DFT results

Task: estimate the B2GP-PLYP-D3(BJ)//ωB97X-D3(BJ) result for the gas-phase ion-pair formation e⁻ + GaCl2(hmds) → GaCl2⁻ + hmds⁺ (rearranged) + e⁻ (hmds: bis(trimethylsilyl)amido) (remark: not checked against measurements).
Answer: thermochemical threshold energy at 0 K 6.63 eV

Q: What does rev-vdW-DF2 give for SiH3N(CH3)2 on Si-terminated tetragonal WSi2(112) with 8.0 preadsorbed Cl atoms per nm² (1.24 nm² cell) (remark: this method missed its lab check on clean surfaces; the surface itself rearranges; the layer has a lower arrangement that the search missed; may include a further rebuilding of the surface)?
A: The adsorption energy (negative if bound) is -0.42 eV.

Q: What does PBE0-D3(BJ) give for the gas-phase reaction LaCp2(vinyl) → LaCp2 + vinyl (remark: not checked against measurements)?
A: The reaction entropy at 298 K and 1 bar is 180 J/(mol K).

Task: estimate the DFT (r2SCAN) result for Mg incorporated on the Ga sublattice adjacent to O incorporated on the As sublattice in zinc blende gallium arsenide (in its lowest form at each charge).
Answer: relaxation volume (charge -1, Fermi level at the valence band top) -12.7 Å³, relaxation volume (charge -1, Fermi level at the conduction band bottom) -30.4 Å³, slope of the formation energy with tensile biaxial strain in the (001) plane (charge -1, Fermi level at the valence band top, minimum over orientations) 42 meV/%, slope of the formation energy with tensile biaxial strain in the (001) plane (charge -1, Fermi level at the valence band top, maximum over orientations) 113 meV/%, slope of the formation energy with tensile strain under uniaxial stress along [110] (charge -1, Fermi level at the valence band top, minimum over orientations) -15 meV/% and slope of the formation energy with tensile strain under uniaxial stress along [110] (charge -1, Fermi level at the valence band top, maximum over orientations) 83 meV/%

Q: What does harmonic transition-state theory on rev-vdW-DF2 give for the reaction TaH2(NH2)Cp2* → TaH(NH2)Cp2* + H* on N-terminated ε-TaN(10-11) (remark: this method missed its lab check on barriers; an H atom lies under the surface at this top, so a lower path may exist)?
A: The log10 of the forward rate constant in s⁻¹ (200 °C) is 4.9, the log10 of the forward rate constant in s⁻¹ (300 °C) is 6.3 and the log10 of the forward rate constant in s⁻¹ (400 °C) is 7.3.

Task: estimate the harmonic transition-state theory on RPBE//rev-vdW-DF2 result for the on-surface step C6H6* → CHCHCHCHCHCH* at Rh(100).
Answer: log10 of the forward rate constant in s⁻¹ (200 °C) -4.1, log10 of the forward rate constant in s⁻¹ (300 °C) -1.1, log10 of the forward rate constant in s⁻¹ (400 °C) 0.9, log10 of the backward rate constant in s⁻¹ (300 °C) 5.9 and log10 of the reaction probability per collision from the gas (300 °C) -7.5

Q: What does DFT (LDA) give for planar-constrained hexagonal h-ZnO with 25% of the cations replaced by Be (clamped to the wurtzite phase's (0001) plane at 0% biaxial strain, one quasi-random Zn36Be12O48 cell) (remark: not checked against measurements)?
A: The lattice constant a is 3.054 Å and the lattice constant c is 4.964 Å.

Task: estimate the DFT (r2SCAN) result for an extra Ga atom in amorphous W2C (relaxed from the largest voids, mean over sites) (remark: a learned potential made the glass).
Answer: Bader charge of Ga (at rest) 0.07 e, Bader volume of Ga (at rest) 12.3 Å³, magnetic moment of Ga (at rest) 0 μB and distance from Ga to its nearest atom (at rest) 2.20 Å

Task: estimate the hybrid DFT (HSE06) result for Si on Ga's site with added H near the interface of Al2O3 on GaN(0001) (0.9 Å into the GaN from interface 1, the Ga face, (0001), of GaN against Al2O3) (remark: one site in one model; the passivant doesn't stay bonded at the defect).
Answer: net spin moment (charge state +1) 1 μB and largest Hirshfeld spin of one atom, on H (charge state +1) 0.49 μB

Task: estimate the HSE06+D3(BJ) result for an S vacancy with added F near the interface of amorphous SiO2 on monolayer MoS2 (1.5 Å into the monolayer MoS2 from interface 1) (remark: one site in one model; not checked against measurements).
Answer: binding energy (positive if bound) relative to a free F atom (charge +1 before and after) 5.40 eV, binding energy (positive if bound) relative to a free F atom (charge 0 before and after) 4.29 eV, binding energy (positive if bound) relative to a free F atom (Fermi level at the VBM of monolayer MoS2) 5.35 eV and binding energy (positive if bound) relative to a free F atom (Fermi level at mid-gap of monolayer MoS2) 4.29 eV

Task: estimate the PBEsol (partly with r2SCAN force constants) + T-matrix and Boltzmann transport result for interstitial H in AlSb [F-43m] (charge +1, no free-carrier scattering, 1e20 defects/cm³, 300 K, relaxation-time approximation) (remark: the same calculation in r2SCAN missed its lab check on dopants that give free carriers; the defect's scattering is probably a little low; rough, as an atom is too loosely held to be harmonic).
Answer: phonon frequency (below which 50% of the heat is carried) 1.1 THz and phonon mean free path (below which 50% of the heat is carried) 270 nm

Task: estimate the rev-vdW-DF2 on r2SCAN+rVV10 geometries result for the reaction Si-O + H2S → Si-SH + H-O of one molecule with one Si-O bond in fluorosilicate glass (SiOF) with 7% F (modelled as Si36F8O68) (at one 1.62 Å bond picked for a low transition state, with the attacked Si bonded to 1 F and 3 O, and the leaving O to 2 Si at an angle of 122° to the bond) (remark: not checked against measurements; the glass is a bond-switching model).
Answer: energy of the molecule beside the bond before it reacts (relative to the free gas and the empty glass) 0.04 eV

Q: What does hybrid DFT (HSE06) give for Co incorporated on the Ti sublattice in tetragonal STO [I4/mcm] (charge -2, spin 3/2, about Ci symmetry, nucleus: Ti with 6 O at 1.82 to 2.05 Å, 3.85 Å from the atom with the most spin, mean of 2 alike) (remark: some of the distortion may be the host's own)?
A: The net spin on the atom (in its Voronoi cell) is 0.011 electrons, the net s spin on the atom (in its PAW sphere) is 0.001 electrons, the net p spin on the atom (in its PAW sphere) is 0.001 electrons and the net d spin on the atom (in its PAW sphere) is 0.011 electrons.

Q: What does DFT (r2SCAN) give for F migration by the interstitial mechanism in Mo2C [Pbcn] (remark: not checked against measurements)?
A: The migration barrier for diffusion along [001] (without zero-point energy) is 0.45 eV and the migration barrier for diffusion along [001] (with zero-point energy) is 0.44 eV.

Task: estimate the rev-vdW-DF2 result for MoO2Br2* → MoOBr2* + O* on Cl-precovered, Si-terminated Mo3Si(110) (7.4 Cl/nm²) (1.35 nm² cell) (remark: the saddle has no imaginary mode on a rigid slab; the layer rearranges into a higher form than its reference, and a lower one may exist).
Answer: Mo-O distance in the transition state (breaking bond) 2.38 Å, net Bader charge on the adsorbate in the transition state -2.43 e and zero-point correction to the forward barrier -0.01 eV

Q: What does r2SCAN+rVV10 give for the reaction GaCH3(g) → GaCH3* (adsorption of a growth species) on H-covered InN(000-1) (H on three top atoms in four, 1.30 nm² cell) (remark: not checked against measurements)?
A: The adsorption energy (negative if bound) is -1.65 eV.